## Mg-Y-Rh compound MgYRh [P31m]
r2SCAN results
a-axis length: 7.289 angstrom
lattice parameter c: 4.024 angstrom

## Y-Zn-Al compound Y₂ZnAl [P4/mmm], (110)-oriented surface, 5.0 Å film
r2SCAN+SOC results
remark: doubtful
DOS within ~0.2 eV of EF: 1.074 states/eV per atom

## Rh-Ni-In compound Rh₄NiIn₅ [P4/mmm], (110)-oriented surface, 8.8 Å film
r2SCAN results
workfunction: 4.56 eV

## Mg-Sc-Rh-Zn compound MgScRhZn [F4̄3m], Pt(Rh), 1 in 8
MACE-MPA-0 (machine-learned potential) results
substitutional energy: -0.88 eV

## lithium tantalum oxide (LiTaO₂) [P6₃/mmc]
PBEsol results
bulk modulus B: 173 GPa

## Mg-Y-Au compound MgY₂Au, film with its surfaces parallel to the (110) planes, about 8 Å thick
r2SCAN results
DOS within ~0.2 eV of EF: 0.902 states/eV per atom

## titanium niobium aluminum carbide (Ti₃Nb₂Al₂C₃) [R3m]
SCAN+rVV10 results
remark: doubtful: it includes the strain energy of another functional's geometry
enthalpy of formation: -0.81 eV per atom

## TaMoS3Te [Pm], Cl substituting for S (site 1 of 6), 1 in 12
r2SCAN+D3(BJ) results
substitutional energy: 0.61 eV